First-principles data

Crystal & Symmetry & System & Functional & Remark & Total spin moment per cell [μ_B] \\
\hline
Fe4Pt5Ni7 & Cmm2 & Ir substituting for Pt (site 4 of 4), 20% Ir & AM05 & doubtful & 18.51 \\